- Ca₄Pd₂Au₅ [P2/m]: r2SCAN mean Bader charge (Ca) 1.43 e, mean Bader charge (Pd) -0.88 e, mean Bader charge (Au) -0.79 e
- Ca2InSi2 [Cmmm]: r2SCAN field gradient Vzz (Ca) -1.14 ×10²¹ V/m², field gradient's asymmetry (Ca) 0.55, quadrupole coupling size (Ca) 1.12 MHz, highest NQR line (Ca) 0.234 MHz, field gradient Vzz (In) -4.83 ×10²¹ V/m², field gradient's asymmetry (In) 0.51
- Hf3TiSb2As2 [P3m1]: r2SCAN interband ε2 (0.5 eV) 54, interband ε2 (0.75 eV) 41, interband ε2 (1 eV) 34, interband ε2 (1.25 eV) 27, interband ε2 (1.5 eV) 20, interband ε2 (2 eV) 17
- LaCo₃B [Imma]: r2SCAN electrons per atom (filled shells, La 5d) 2.3, band centre from the Fermi level (filled shells, La 5d) -2.54 eV, electrons per atom (filled shells, La 4f) 0.2, band centre from the Fermi level (filled shells, La 4f) -1.80 eV, electrons per atom (filled shells, Co 3d) 7.8, band centre from the Fermi level (filled shells, Co 3d) -2.49 eV
- ordered HfAs₀.₅P₀.₅ [R3m]: r2SCAN wavelength (dip in reflectance) 430 nm, reflectance (dip in reflectance) 43 %
- Ba₂BiIrO₆ [P1̄]: GW (G0W0@HSE06) computed least direct gap 1.50 eV, quasiparticle weight at valence top 0.74, quasiparticle weight at conduction bottom 0.75
- CdSeO₄·H₂O [P2₁/c]: r2SCAN computed band gap 3.43 eV
- Zr₄RhCu [Cmmm]: r2SCAN plasma frequency 3.54 eV, rms Fermi velocity 4.37 ×10⁵ m/s, resistivity times mean free path 18.7 ×10⁻¹⁶ Ω m², lowest plasma frequency 3.27 eV, highest plasma frequency 3.74 eV, resistivity times mean free path along best axis 16.4 ×10⁻¹⁶ Ω m²